Simulation summary

* K$_2$Ti(OH)$_6$ (R-3): r2SCAN+rVV10 ΔE(VB1–VB2) 0.31 eV